First-principles data

When the Σ5 (310) symmetric tilt grain boundary about the [001] axis in L12 Al3Sc, with Cu substituting for Sc (areal solute density 0.95 atoms/nm²) is calculated with r²SCAN, the shortest Cu–Al interatomic distance is 2.47 Å, the shortest Cu–Sc interatomic distance is 2.84 Å and the extra boundary-normal displacement of the grains compared with the clean boundary (positive = expansion) is 0.01 Å.